- copper (Cu) [#225], silicon impurity atom on the (111) facet, unreconstructed stepped (332) surface with 11.7 Å wide terraces separated by close-packed, {111}-microfaceted B steps, one Si every 7.6 Å along the step direction: r²SCAN+rVV10 on rescaled PBEsol geometries (remark: not checked against measurements; sensitive to the k-mesh) step-edge binding energy Eb (most favourable terrace site to most favourable step site, positive for attraction to the step) 0.06 eV, change in step formation energy per unit length when Si moves from a terrace site to a step site -8 meV/Å, log₁₀ of the step/terrace Boltzmann population ratio per site at 25 °C (lowest-energy site of each, dilute limit) 1.0, log₁₀ of the step/terrace Boltzmann population ratio per site at 200 °C (lowest-energy site of each, dilute limit) 0.6, log₁₀ of the step/terrace Boltzmann population ratio per site at 400 °C (lowest-energy site of each, dilute limit) 0.5
- elemental ruthenium (Ru) [#194], indium impurity atom on the (0001) facet, close-packed B step with a triangular microfacet, on unreconstructed stepped (01-19) with terraces averaging 10.5 Å wide between alternating A- and B-type steps, one In every 8.1 Å along the step: GGA-PBEsol (remark: not checked against measurements) step-edge binding energy Eb (most favourable terrace site to most favourable step site, positive for attraction to the step) 0.26 eV, change in step formation energy per unit length when In moves from a terrace site to a step site -32 meV/Å, log₁₀ of the step/terrace Boltzmann population ratio per site at 25 °C (lowest-energy site of each, dilute limit) 4.4, log₁₀ of the step/terrace Boltzmann population ratio per site at 200 °C (lowest-energy site of each, dilute limit) 2.8, log₁₀ of the step/terrace Boltzmann population ratio per site at 400 °C (lowest-energy site of each, dilute limit) 1.9